First-principles data

BaSrGa₂Si₂ in Pmm2 by r²SCAN+rVV10 (remark: doubtful: it includes the strain energy of another functional's geometry) -> SrGaSi–BaGaSi mixing energy (P-6m2 endmembers as reference) 10.00 meV/atom